According to r2SCAN meta-GGA, Cs6Tl2Pb7 in P1, triclinic has a volumetric mass density of 5.67 g/cm3, an E_hull (compound itself excluded from the hull) of 13 meV atom⁻¹ and a cohesive energy per atom of 2.19 eV atom⁻¹.

According to r2SCAN meta-GGA, Mg2RhB2 in Immm, orthorhombic has a volumetric mass density of 4.81 g/cm3, an E_hull (compound itself excluded from the hull) of 108 meV atom⁻¹, a cohesive energy per atom of 4.50 eV atom⁻¹ and a DOS at EF of 0.36 per eV per atom.

According to r2SCAN meta-GGA, Cs2LiRuO4 in Cmc21, orthorhombic has a volumetric mass density of 4.69 g/cm3, an E_hull (compound itself excluded from the hull) of 32 meV atom⁻¹ and a cohesive energy per atom of 4.11 eV atom⁻¹.

According to r2SCAN meta-GGA, Ba2FeSiO6 in P21, monoclinic has a volumetric mass density of 4.57 g/cm3, an E_hull (compound itself excluded from the hull) of 84 meV atom⁻¹ and a cohesive energy per atom of 5.71 eV atom⁻¹.

At the r2SCAN meta-GGA level, cubic perovskite RbHgF3 shows a volumetric mass density of 6.09 g/cm3, an E_hull (compound itself excluded from the hull) of 11 meV atom⁻¹ and a cohesive energy per atom of 2.93 eV atom⁻¹.

At the r2SCAN meta-GGA level, K2Au2SnS4 in Fddd shows a volumetric mass density of 4.88 g/cm3, an E_hull (compound itself excluded from the hull) of 19 meV atom⁻¹ and a cohesive energy per atom of 3.41 eV atom⁻¹. In experiments on K2Au2SnS4 (triclinic, P-1), the density is 4.941 g/cm³ (X-ray density).

According to r2SCAN meta-GGA, La2CrReO8 in P-1, triclinic has a volumetric mass density of 6.94 g/cm3, an E_hull (compound itself excluded from the hull) of 123 meV atom⁻¹ and a cohesive energy per atom of 6.14 eV atom⁻¹.

According to r2SCAN meta-GGA, K4Al3Si3O12Br in P-43n has a volumetric mass density of 2.44 g/cm3, an E_hull (compound itself excluded from the hull) of 3 meV atom⁻¹ and a cohesive energy per atom of 5.70 eV atom⁻¹.

At the r²SCAN+rVV10 level, BaMn2As2 in I4/mmm shows a volumetric mass density of 5.75 g/cm3 and a cohesive energy per atom of 4.05 eV atom⁻¹.

At the r2SCAN meta-GGA level, Ba3CdOs2O9 in P-3m1 shows a volumetric mass density of 8.33 g/cm3, an E_hull (compound itself excluded from the hull) of -44 meV atom⁻¹ and a cohesive energy per atom of 5.36 eV atom⁻¹.

According to r²SCAN+rVV10, BaBiTeS2 in C2 has a volumetric mass density of 5.86 g/cm3, a cohesive energy per atom of 3.83 eV atom⁻¹ and a DOS at EF of 0.093 per eV per atom.

According to r2SCAN meta-GGA, BaRu2Ge2 in I4/mmm, tetragonal has a volumetric mass density of 7.54 g/cm3, an E_hull (compound itself excluded from the hull) of 26 meV atom⁻¹ and a DOS at EF of 0.36 per eV per atom.

At the DFT (PBEsol) level, Na2CdO2 in C2/c, monoclinic shows a volumetric mass density of 4.22 g/cm3.

At the r2SCAN meta-GGA level, KSb2 in C2/m shows a volumetric mass density of 4.32 g/cm3, an E_hull (compound itself excluded from the hull) of -15 meV atom⁻¹ and a cohesive energy per atom of 2.38 eV atom⁻¹.

According to DFT (PBE), CoNi3Be4 in P4/mmm, tetragonal has a volumetric mass density of 6.38 g/cm3, a cohesive energy per atom of 4.73 eV atom⁻¹ and a DOS at EF of 0.23 per eV per atom.

According to r²SCAN+rVV10, Li3Ni2Mn3O8 in R-3, rhombohedral has a volumetric mass density of 5.02 g/cm3 and a cohesive energy per atom of 4.94 eV atom⁻¹.

At the r2SCAN meta-GGA level, Sr2Ru2O7 in Fd-3m, cubic shows a volumetric mass density of 5.72 g/cm3, an E_hull (compound itself excluded from the hull) of 81 meV atom⁻¹, a cohesive energy per atom of 5.17 eV atom⁻¹ and a DOS at EF of 0.34 per eV per atom.

According to r²SCAN+U, CaDyV2O6 in P21, monoclinic has a volumetric mass density of 6.05 g/cm3 and an E_hull (compound itself excluded from the hull) of -12 meV atom⁻¹.

According to r2SCAN meta-GGA, Li2Sb in P-62c has a volumetric mass density of 3.79 g/cm3, an E_hull (compound itself excluded from the hull) of -5 meV atom⁻¹, a cohesive energy per atom of 2.57 eV atom⁻¹ and a DOS at EF of 0.16 per eV per atom. When it is measured, the density is 3.79 g/cm³ (Mg2Ga type, directly measured density).

According to r2SCAN meta-GGA, LiCrVS3 in Fddd, orthorhombic has a volumetric mass density of 3.61 g/cm3, an E_hull (compound itself excluded from the hull) of 49 meV atom⁻¹ and a cohesive energy per atom of 4.35 eV atom⁻¹.

At the r²SCAN+U level, MnV2O6 in I-42d, tetragonal shows a volumetric mass density of 2.00 g/cm3.

At the r²SCAN+rVV10 level, pilsenite (Bi4Te3) in R-3m, rhombohedral shows a volumetric mass density of 8.35 g/cm3, an E_hull (compound itself excluded from the hull) of -8 meV atom⁻¹, a cohesive energy per atom of 2.73 eV atom⁻¹ and a DOS at EF of 0.02 per eV per atom. Experiment gives Bi4Te3 (R-3m) a density of 8.45 g/cm³ (pilsenite).

At the DFT (PBE) level, Ac4Pd5Bi in R-3m shows a volumetric mass density of 10.28 g/cm3, an E_hull (compound itself excluded from the hull) of 165 meV atom⁻¹, a cohesive energy per atom of 4.28 eV atom⁻¹ and a DOS at EF of 0.53 per eV per atom.

According to r2SCAN meta-GGA, Li2BeO2 in Iba2 has a volumetric mass density of 2.38 g/cm3, an E_hull (compound itself excluded from the hull) of 37 meV atom⁻¹ and a cohesive energy per atom of 4.88 eV atom⁻¹.

At the r²SCAN+rVV10 level, KLi2TaS4 in Ama2, orthorhombic shows a volumetric mass density of 2.90 g/cm3, an E_hull (compound itself excluded from the hull) of 66 meV atom⁻¹ and a cohesive energy per atom of 4.46 eV atom⁻¹.

According to r2SCAN meta-GGA, rock-salt TaC in Fm-3m has a volumetric mass density of 14.43 g/cm3, a cohesive energy per atom of 8.47 eV atom⁻¹ and a DOS at EF of 0.30 per eV per atom. When TaC (Fm-3m) is measured, the density is 14.5 g/cm³ (NaCl type, X-ray density) and the cohesive energy is 8.51 eV per atom (cubic, atomization energy from thermochemical data at 298 K).

At the r2SCAN meta-GGA level, WFeCo4Ga2 in I41/amd, tetragonal shows a volumetric mass density of 10.59 g/cm3, an E_hull (compound itself excluded from the hull) of 21 meV atom⁻¹, a cohesive energy per atom of 4.80 eV atom⁻¹ and a DOS at EF of 0.36 per eV per atom.

At the r2SCAN meta-GGA level, RhSiB in F-43m, cubic shows a volumetric mass density of 6.17 g/cm3, a cohesive energy per atom of 5.26 eV atom⁻¹ and a DOS at EF of 0.49 per eV per atom.

According to r²SCAN+rVV10, CsSnI2Br in Pnma, orthorhombic has a volumetric mass density of 4.51 g/cm3, an E_hull (compound itself excluded from the hull) of 12 meV atom⁻¹ and a cohesive energy per atom of 2.88 eV atom⁻¹.

At the r²SCAN+rVV10 level, As4Te3 in R-3m shows a volumetric mass density of 6.63 g/cm3, an E_hull (compound itself excluded from the hull) of 132 meV atom⁻¹, a cohesive energy per atom of 2.70 eV atom⁻¹ and a DOS at EF of 0.41 per eV per atom.

According to r²SCAN+rVV10, Si3O4(OH)4 in C2, monoclinic has a volumetric mass density of 2.14 g/cm3, an E_hull (compound itself excluded from the hull) of 37 meV atom⁻¹ and a cohesive energy per atom of 5.33 eV atom⁻¹.

At the r²SCAN+rVV10 level, BaCuO2 in Cmcm, orthorhombic shows a volumetric mass density of 6.07 g/cm3 and a cohesive energy per atom of 4.91 eV atom⁻¹.